Simulation summary

Task: estimate the rev-vdW-DF2 result for the band of the rock of CH3 bonded to N (mixed with the N-C stretch of CH3 bonded to N; antisymmetric deformation of CH3 bonded to N; the highest in wavenumber of 3 such; one mode per cell) at the reacting site after the step O-Hf(C5H5)(NMe2)2* → O-HfH(C5H5)(NMe2)* + MeN=CH2 (earlier: HfCp(NMe2)3 binds at O-H and loses NMe2 as HNMe2) on α-cristobalite SiO2(101) with 4.9 single silanols per nm² (1.6 nm² cell) (remark: such values missed their lab check in r2SCAN+rVV10; the product may have lower forms).
Answer: harmonic wavenumber 1247 cm-1